Within DFT (r2SCAN), thiospinel V₂CuS₄ is found to have a net magnetic moment μ of 0.43 Bohr magnetons per atom.
BiTlRbF₆ in P2₁/c, #14 was studied in DFT (r2SCAN), where its net magnetic moment μ equals 0.00 Bohr magnetons per atom.
Ni2Pd3 in P4/nmm was studied in DFT (r2SCAN), where its net magnetic moment μ equals 0.54 Bohr magnetons per atom.
Mo₂S₇ in P3, #143 was studied in r2SCAN+rVV10, where its net magnetic moment μ equals 0.00 Bohr magnetons per atom.
ZrRhAlO₅ in P1̄, #2 was studied in DFT (r2SCAN), where its net magnetic moment μ equals 0.00 Bohr magnetons per atom.
Within DFT (PBEsol), Mo₃TiAlN₆ in P6₃22, #182 is found to have a net magnetic moment μ of 0.00 Bohr magnetons per atom.
Y₂Ba₂S₅ in P1̄, #2 was studied in DFT (r2SCAN), where its net magnetic moment μ equals 0.00 Bohr magnetons per atom.
AuCuAgNaS₂ in I4̄m2, #119 was studied in hybrid DFT (HSE06), where its net magnetic moment μ equals 0.00 Bohr magnetons per atom.
Within r2SCAN+U, TaCuF₆ in R3̄, #148 is found to have a net magnetic moment μ of 0.00 Bohr magnetons per atom.
Te₂S₅ in P2/c, #13 was studied in r2SCAN+rVV10, where its net magnetic moment μ equals 0.00 Bohr magnetons per atom.
Within DFT (r2SCAN), Y₅B in P2₁/c, #14 (remark: the magnetic order is undecided) is found to have a net magnetic moment μ of 0.11 Bohr magnetons per atom.
Within DFT (r2SCAN), HfIn₂O₅ in Pnma, #62 is found to have a net magnetic moment μ of 0.00 Bohr magnetons per atom.